Computed values

| crystal | space group | case | theory | remark | substitution energy E_sub [eV] |
|---|---|---|---|---|---|
| kagome metal KV₃Sb₅ | - | In atom occupying a Sb lattice site (In_{Sb}) (3-fold site), on 1 of 15 sublattice sites | TM | doubtful: it includes the strain energy of another functional's geometry | 0.64 |
| MgZn₆S₃Te₄ | Cm | P atom occupying a Te lattice site (P_{Te}) (site 3 of 4), on 1 of 12 sublattice sites | r²SCAN | doubtful | 1.13 |
| ScAl₃N₄ | P3m1 | Hg atom occupying an Al lattice site (Hg_{Al}) (site 4 of 6), on 1 of 18 sublattice sites | SevenNet-0 (machine-learned potential) | - | 5.59 |
| VPd₂Cu | Fmmm | Mn atom occupying a vanadium lattice site (Mn_{V}), on 1 of 8 sublattice sites | r2SCAN+rVV10 | doubtful: it includes the strain energy of another functional's geometry | -0.30 |
| TiTaC | R3m | Zr atom occupying a Ta lattice site (Zr_{Ta}) (site 1 of 2), on 1 of 8 sublattice sites | PET-OMat-S (machine-learned potential) | - | 0.11 |
| CuHg₂GaS₄ | I4̄ | In atom occupying a Hg lattice site (In_{Hg}) (site 1 of 2), on 1 of 8 sublattice sites | HSE | doubtful: it includes the strain energy of another functional's geometry | 0.10 |
| Ga₄Al₃Sb₇ | R3 | Cd atom occupying a Ga lattice site (Cd_{Ga}) (site 2 of 2), on 1 of 8 sublattice sites | r2SCAN+SOC | doubtful: it includes the strain energy of another functional's geometry | 0.72 |
| L21 TaCo₂Al | - | La atom occupying a Ta lattice site (La_{Ta}), on 1 of 8 sublattice sites | r²SCAN | - | 3.01 |